DFT results

| Formula | Case | Functional | Remark | Gain of s electrons in the atom's sphere (relative to the same atom without the defect) |
|---|---|---|---|---|
| amorphous In-Zn oxide (In:Zn = 2:1) | Zn atom (with a share of the trapped electrons; neighbours O at 1.98, 1.98 and 2.18 Å; nearest metal In at 2.58 Å; 1.77 Å from the defect) at an O vacancy (charge 0; the missing O was bonded to 3 In and 1 Zn; nearest metals Zn at 1.8 Å, In at 1.8 Å, In at 2.5 Å, In at 2.7 Å and Zn at 3.8 Å) | r2SCAN meta-GGA | a learned potential made the glass | 0.05 |